{"compound": "LaZrNi2", "space_group": "Amm2", "method": "optB86b-vdW", "DOS near E_F (about ±0.2 eV) [states/eV per atom]": 0.881, "mean Fermi velocity ⟨v_F⟩ [10⁵ m/s]": 3.065}
{"compound": "Ru2Si", "space_group": "P-62m", "method": "PBEsol+SOC", "DOS near E_F (about ±0.2 eV) [states/eV per atom]": 0.769}
{"compound": "Cu3Ir4Pb2", "space_group": "P-3m1", "method": "BLYP", "remark": "doubtful: it relaxed to a cell whose proportions differ from the given one's by over 8%", "DOS near E_F (about ±0.2 eV) [states/eV per atom]": 0.696}
{"compound": "ordered Ta0.5Nb0.5P", "space_group": "Pmm2", "system": "+0.75% biaxial strain in the (010) plane", "method": "HSE06", "DOS near E_F (about ±0.2 eV) [states/eV per atom]": 0.075, "elastic strain energy [meV/atom]": 1.886, "direction-averaged in-plane stress σ_ip (positive for tension) [GPa]": 2.537}
{"compound": "SrRh2B2N", "space_group": "I4/mmm", "system": "at 5 GPa", "method": "LAK", "DOS near E_F (about ±0.2 eV) [states/eV per atom]": 0.221}
{"compound": "CuCdAs", "space_group": "P63mc", "system": "on the lattice of CuZnAs", "method": "LAK", "DOS near E_F (about ±0.2 eV) [states/eV per atom]": 0.048}
{"compound": "B19 MoIr", "space_group": "Pmma", "method": "LDA", "DOS near E_F (about ±0.2 eV) [states/eV per atom]": 0.663, "mean Fermi velocity ⟨v_F⟩ [10⁵ m/s]": 5.833}
{"compound": "BaRhSiO6", "space_group": "P312", "method": "MN15-L", "DOS near E_F (about ±0.2 eV) [states/eV per atom]": 0.240, "spin polarization ratio near the Fermi energy [%]": 50.98, "maximum spin magnetic moment on a single atom [μ_B]": 1.448}
{"compound": "TiHfCAs", "space_group": "P63mc", "method": "r2SCAN-L", "DOS near E_F (about ±0.2 eV) [states/eV per atom]": 0.593}
{"compound": "Au3Li", "space_group": "P4/mmm", "method": "BEEF-vdW", "DOS near E_F (about ±0.2 eV) [states/eV per atom]": 0.258}
{"compound": "PtAlSi", "space_group": "F-43m", "method": "PBEsol+SOC", "DOS near E_F (about ±0.2 eV) [states/eV per atom]": 0.314, "mean Fermi velocity ⟨v_F⟩ [10⁵ m/s]": 8.987}
{"compound": "Ca2AuZn3", "space_group": "R-3m", "method": "vdW-DF-C09", "DOS near E_F (about ±0.2 eV) [states/eV per atom]": 0.512}
{"compound": "Ti4AuAsN2", "space_group": "P-6m2", "method": "PBEsol", "DOS near E_F (about ±0.2 eV) [states/eV per atom]": 0.473, "Voigt–Reuss–Hill shear modulus [GPa]": 83.37, "modulus of elasticity (Hill average) [GPa]": 218.6, "elastic stiffness constant C11 [GPa]": 283.9, "elastic stiffness constant C12 [GPa]": 139.5, "elastic stiffness constant C13 [GPa]": 138.5}
{"compound": "Ru2PtNi", "space_group": "Pmmm", "method": "r2SCAN", "DOS near E_F (about ±0.2 eV) [states/eV per atom]": 1.359, "mean Fermi velocity ⟨v_F⟩ [10⁵ m/s]": 3.106}
{"compound": "ZrTi2PdO", "space_group": "I4/mcm", "method": "HSE06", "DOS near E_F (about ±0.2 eV) [states/eV per atom]": 0.611}
{"compound": "VFeB2", "space_group": "Amm2", "system": "at 10 GPa", "method": "PBEsol+SOC", "DOS near E_F (about ±0.2 eV) [states/eV per atom]": 0.548, "maximum spin magnetic moment on a single atom [μ_B]": 1.500, "largest orbital moment magnitude on any atom [μ_B]": 0.016}
{"compound": "Ir5Al4Ge", "space_group": "P4/mmm", "system": "+2% uniaxial strain along [110]", "method": "PBEsol", "DOS near E_F (about ±0.2 eV) [states/eV per atom]": 0.367, "σ (uniaxial, tension positive) [GPa]": 3.763}
{"compound": "BaZnGa2Al", "space_group": "I-4m2", "system": "-2% uniaxial strain along [001]", "method": "r2SCAN", "DOS near E_F (about ±0.2 eV) [states/eV per atom]": 0.338, "elastic strain energy [meV/atom]": 2.009, "σ (uniaxial, tension positive) [GPa]": -1.431}
{"compound": "Zr2Ta2Rh", "space_group": "I4/mmm", "method": "HSE06", "DOS near E_F (about ±0.2 eV) [states/eV per atom]": 0.821}
{"compound": "Zr2InN", "space_group": "R-3m", "method": "r2SCAN+SOC", "DOS near E_F (about ±0.2 eV) [states/eV per atom]": 0.435, "mean Fermi velocity ⟨v_F⟩ [10⁵ m/s]": 3.958}
{"compound": "Nb2Ni", "space_group": "I4/mcm", "method": "PBEsol", "DOS near E_F (about ±0.2 eV) [states/eV per atom]": 1.179, "Voigt–Reuss–Hill shear modulus [GPa]": 65.41, "modulus of elasticity (Hill average) [GPa]": 177.6, "elastic stiffness constant C11 [GPa]": 297.4, "elastic stiffness constant C12 [GPa]": 180.9, "elastic stiffness constant C13 [GPa]": 145.9}
{"compound": "TaW4Ru", "space_group": "P-3m1", "method": "r2SCAN", "DOS near E_F (about ±0.2 eV) [states/eV per atom]": 0.703, "direction-averaged ω_p [eV]": 4.555, "unscreened plasma energy in the basal plane [eV]": 4.169, "bare c-axis plasma frequency ω_p,c [eV]": 5.242, "mean ρ_0 × λ over crystal directions [10⁻¹⁶ Ω m²]": 10.41, "ρ_0λ within the basal plane [10⁻¹⁶ Ω m²]": 12.35}
{"compound": "ordered PtSe1.5Te0.5", "space_group": "P3m1", "system": "+2% uniaxial strain along [1-100]", "method": "HSE06+D3(BJ)", "DOS near E_F (about ±0.2 eV) [states/eV per atom]": 0.215, "elastic strain energy [meV/atom]": 3.779, "σ (uniaxial, tension positive) [GPa]": 3.091}
{"compound": "SrAuCuGe2", "space_group": "I-4m2", "system": "+0.75% biaxial strain in the (001) plane", "method": "r2SCAN", "DOS near E_F (about ±0.2 eV) [states/eV per atom]": 0.303, "elastic strain energy [meV/atom]": 0.843, "direction-averaged in-plane stress σ_ip (positive for tension) [GPa]": 0.952}